DFT results

Formula  Symmetry  Theory  Formation energy [eV/atom]
BeAl2Sn2N4  Pmn2_1  r2SCAN+rVV10  -0.93